{"compound": "CInNb2 MAX phase", "method": "LAK", "near-Fermi-level density of states (DOS, window half-width ≈ 0.4 eV) [states/eV per atom]": 0.417}
{"compound": "CsCuO", "space_group": "Cmcm", "system": "(100) facet, t_film = 5.9 Å", "method": "PET-OMat-S (machine-learned potential)", "surface energy σ [J/m^2]": 0.18}
{"compound": "CoLi2O4Ti", "space_group": "C2/m", "method": "DFT-PBE", "shortest interatomic distance d_min [Å]": 1.992}
{"compound": "fcc Ag", "system": "(001) facet, t_film = 12.4 Å", "method": "DFT (LDA)", "near-Fermi-level density of states (DOS, window half-width ≈ 0.2 eV) [states/eV per atom]": 0.275}
{"compound": "Br3Cl3Cs2Ti", "space_group": "R3m", "method": "r2SCAN+rVV10", "hole effective mass (harmonic mean over directions) [mₑ]": 1.056, "modulus of rigidity (Hill average) [GPa]": 8.33, "E_VRH [GPa]": 21.17, "C11 [GPa]": 28.14, "C12 [GPa]": 9.86}
{"compound": "Mo2SSe3", "space_group": "Cm", "system": "sheet, 3 layers", "method": "PBE+D3(BJ)", "remark": "doubtful", "electron affinity χ [eV]": 3.77}
{"compound": "MoTaV4", "space_group": "F-43m", "system": "Mo_Ta^0 defect, 24-atom simulation cell, with respect to the elemental phases", "method": "DFT-r2SCAN", "remark": "doubtful: it includes the strain energy of another functional's geometry", "formation enthalpy [eV]": 0.51}
{"compound": "B31 MnP", "system": "(001) facet, t_film = 8.8 Å", "method": "DFT-PBE", "mean NN distance [Å]": 2.281, "extent of the slab's atomic coordinates along the surface normal [Å]": 8.039, "shortest interatomic distance d_min [Å]": 2.247}